NaSr2N [P-3m1]
functional: r2SCAN
magnetic moment: 0.00 μB per atom

O4SiSm2Te [Pbcm]
functional: r2SCAN
remark: 4f moments left out
magnetic moment: 0.00 μB per atom

Na2AgBi intermetallic [Cmcm]
functional: r2SCAN
magnetic moment: 0.00 μB per atom

HgIn2Se4 [Pc]
functional: r2SCAN+rVV10
magnetic moment: 0.00 μB per atom

mercury aluminum fluoride (HgAlF4) [P-1]
functional: r2SCAN
magnetic moment: 0.00 μB per atom

CNRb [Pmmn]
functional: r2SCAN
magnetic moment: 0.00 μB per atom

delafossite CoCuO2
functional: r2SCAN
magnetic moment: 0.00 μB per atom

calcium cobalt platinum oxide (CaCo2PtO6) [C2]
functional: r2SCAN
magnetic moment: 0.00 μB per atom

lithium terbium rhodium phosphide (LiTbRh2P2) [P-3m1]
functional: r2SCAN
remark: 4f moments left out
magnetic moment: 0.00 μB per atom

ordered Ga0.75Al0.25 [Cm]
functional: r2SCAN
magnetic moment: 0.00 μB per atom

I-Cu2WS4 [I-42m]
functional: r2SCAN+rVV10
magnetic moment: 0.00 μB per atom

SmTaO4 [C2/c]
functional: r2SCAN
remark: 4f moments left out
magnetic moment: 0.00 μB per atom

lutetium cadmium indium sulfide (LuCd2InS4) [P-3m1]
functional: HSE06
magnetic moment: 0.00 μB per atom

CaZr3P4 [R-3m]
functional: r2SCAN
magnetic moment: 0.00 μB per atom

As3Cl2LiO4 [P1]
functional: r2SCAN
magnetic moment: 0.00 μB per atom

B2ClK3O10Si3 [P21212]
functional: r2SCAN
magnetic moment: 0.00 μB per atom

Cu2CdGeS4 [Pc]
functional: r2SCAN+rVV10
magnetic moment: 0.00 μB per atom

BrCl4Ge [P-3]
functional: r2SCAN+rVV10
magnetic moment: 0.00 μB per atom

NaLiV2O6 [R3]
functional: r2SCAN
magnetic moment: 0.00 μB per atom

H3Li3O2 [I4/mmm]
functional: rev-vdW-DF2
magnetic moment: 0.00 μB per atom

CdCrO4 (cadmium chromate) [Pmn21]
functional: r2SCAN+rVV10
magnetic moment: 0.00 μB per atom

cobalt nickel beryllium silicide (CoNiBeSi) [F-43m]
functional: r2SCAN
magnetic moment: 0.31 μB per atom

AgGaSe4Si [I-4]
functional: r2SCAN
magnetic moment: 0.00 μB per atom

barium germanide (Ba2Ge) [Pnma]
functional: r2SCAN
magnetic moment: 0.00 μB per atom

ZrBr (zirconium monobromide) [R-3m]
functional: vdW-DF3-opt2
magnetic moment: 0.00 μB per atom

MgZn(CN2)2 [C2/m]
functional: HSE06
magnetic moment: 0.00 μB per atom

VSbO4 (vanadium antimonate) [P21/m]
functional: r2SCAN+D4
magnetic moment: 0.00 μB per atom

niobium nickel boride (NbNiB2) [Pnma]
functional: r2SCAN
magnetic moment: 0.00 μB per atom

rubidium scandium chloride (RbScCl4) [Cmcm]
functional: r2SCAN+rVV10
magnetic moment: 0.00 μB per atom

NaTh2N3 [Immm]
functional: PBEsol
magnetic moment: 0.00 μB per atom

NbO2Br (niobium dioxide bromide) [Pnma]
functional: r2SCAN+D4
magnetic moment: 0.00 μB per atom

BaSrTi2O6 (BST50) [P63/mmc]
functional: r2SCAN
magnetic moment: 0.00 μB per atom